rhombohedral GaFe$_3$C [R$\bar{3}$m]
functional: r2SCAN meta-GGA
remark: metallic, and in good metals electrons carry most of the heat
bulk over shear modulus: 2.01
longitudinal sound speed: 5.99 km/s
transverse sound speed: 3.28 km/s
mean sound speed: 3.65 km/s
Debye temperature: 485 K
minimum lattice thermal conductivity: 1.4 W/(m K)

TaCrPt6 [P4/mmm]
functional: r2SCAN meta-GGA
remark: metallic, and in good metals electrons carry most of the heat
bulk over shear modulus: 2.39
longitudinal sound speed: 4.54 km/s
transverse sound speed: 2.35 km/s
mean sound speed: 2.63 km/s
Debye temperature: 316 K
minimum lattice thermal conductivity: 0.83 W/(m K)

tetragonal Ni$_2$TbB$_2$C [I4/mmm]
functional: r2SCAN meta-GGA
remark: metallic, and in good metals electrons carry most of the heat
bulk over shear modulus: 2.42
longitudinal sound speed: 6.17 km/s
transverse sound speed: 3.19 km/s
mean sound speed: 3.57 km/s
Debye temperature: 481 K
minimum lattice thermal conductivity: 1.4 W/(m K)

PdIrSe6 [P-1]
functional: r²SCAN+rVV10
bulk over shear modulus: 1.41
longitudinal sound speed: 3.46 km/s
transverse sound speed: 2.09 km/s
mean sound speed: 2.31 km/s
Debye temperature: 241 K
minimum lattice thermal conductivity: 0.52 W/(m K)

tetragonal Ta$_3$Ca$_2$Na$_2$O$_{10}$ [I4/mmm]
functional: r2SCAN meta-GGA
remark: metallic, and in good metals electrons carry most of the heat
bulk over shear modulus: 2.27
longitudinal sound speed: 5.82 km/s
transverse sound speed: 3.07 km/s
mean sound speed: 3.43 km/s
Debye temperature: 434 K
minimum lattice thermal conductivity: 1.2 W/(m K)

tetragonal PtRh$_2$Y$_3$ [P4/mmm]
functional: r2SCAN meta-GGA
remark: metallic, and in good metals electrons carry most of the heat
bulk over shear modulus: 3.39
longitudinal sound speed: 4.26 km/s
transverse sound speed: 1.96 km/s
mean sound speed: 2.21 km/s
Debye temperature: 241 K
minimum lattice thermal conductivity: 0.61 W/(m K)

tetragonal RuTl$_2$Cl$_6$ [I4/mmm]
functional: r²SCAN+rVV10
bulk over shear modulus: 2.21
longitudinal sound speed: 2.74 km/s
transverse sound speed: 1.46 km/s
mean sound speed: 1.63 km/s
Debye temperature: 166 K
minimum lattice thermal conductivity: 0.37 W/(m K)

rhombohedral CrAl$_3$Zn$_2$O$_8$ [R$\bar{3}$m]
functional: r²SCAN+U
bulk over shear modulus: 2.00
longitudinal sound speed: 8.49 km/s
transverse sound speed: 4.65 km/s
mean sound speed: 5.18 km/s
Debye temperature: 725 K
minimum lattice thermal conductivity: 2.2 W/(m K)